Crystal  Symmetry  Case  Functional  Result
In2V2O3S3  C2  Cl substituting for S (4-fold site), 11.1% Cl  PBE  lattice constant a 10.88 Å; lattice constant b 5.756 Å; lattice constant c 6.395 Å; mean distance from the doped site to its 4 nearest neighbours 2.809 Å; change in volume per atom 1.723 %
CaC2-type barium peroxide  -  K-on-Ba substitution, 1 in every 8 substituted  r2SCAN  lattice constant a 3.820 Å; lattice constant c 6.819 Å; mean distance from the doped site to its 10 nearest neighbours 2.815 Å; change in volume per atom 0.019 %
tin silicide SnSi5  P3m1, trigonal  Bi-on-Sn substitution, 1 in every 4 substituted  r2SCAN  lattice constant a 3.989 Å; lattice constant c 9.761 Å; mean distance from the doped site to its 4 nearest neighbours 2.644 Å; change in volume per atom 0.428 %
ordered In0.5Ga0.5AlO3  R3, rhombohedral  Pb-on-In substitution, 1 in every 4 substituted  PBEsol  lattice constant a 5.065 Å; lattice constant c 13.44 Å; mean distance from the doped site to its 6 nearest neighbours 2.312 Å; change in volume per atom 1.329 %